the RPA on formation and cohesion (on r²SCAN's orbitals) predicts that ordered MgTe₀.₅Se₀.₅ in R3m has a RPA cohesive energy of 3.11 eV atom⁻¹ and a formation energy from exact exchange plus RPA correlation (EXX+RPA) of -1.28 eV atom⁻¹.
HSE06 hybrid DFT gives BaAg2Te2 in Pnma a calculated minimum direct band gap of 1.47 eV and a calculated band gap with SOC of 1.31 eV.
r2SCAN meta-GGA gives Ag₂CdSiSe₃S in P1 an E_form of -0.48 eV atom⁻¹.
HSE06 hybrid DFT predicts that Ba₃SnN in P6₃/mmc has a calculated electronic band gap of 0.00 eV.
HSE06 hybrid DFT predicts that CaSnF6 in Fm-3m has a calculated electronic band gap of 8.14 eV.
r²SCAN+DMFT at 600 K with a fixed double counting, paramagnetic gives MnCoP₂ in Pmn2₁ (double counting: fixed, kelvin: 600) a band gap of the paramagnetic state from DMFT of 0.0 eV and a Sommerfeld coefficient γ per formula unit from DMFT of 4.8 mJ/(mol K²).
PBEsol+DMFT at 600 K with a fixed double counting, paramagnetic gives VMnGa₅ in Cmmm a band gap of the paramagnetic state from DMFT of 0.0 eV, a largest instantaneous local magnetic moment along one axis from DMFT of 2.91 μ_B and a largest PM-state long-lived site magnetic moment along one axis calculated with DMFT of 2.41 μ_B.
r2SCAN meta-GGA gives GaAlN2 in Pmc21 a bulk modulus B of 204 GPa.
r²SCAN+rVV10 predicts that a (111)-oriented surface of Ba₂CdS₃ in Pnma has a surface energy of 0.73 J/m².
G₀W₀@HSE06 with spin-orbit coupling gives AgCd₂InSe₄ in I4̄2m a signed inversion gap at the G0W0 level (negative when bands are inverted) of 1.46 eV and a G₀W₀ margin of the topological class of 1.46 eV.
r²SCAN+rVV10 gives Rb₂SiAs₂ in Ibam a calculated minimum direct band gap of 1.81 eV.
r2SCAN meta-GGA predicts that MoRu₄Ga₃ in Im3̄m has a net magnetization of 0.00 μB/atom.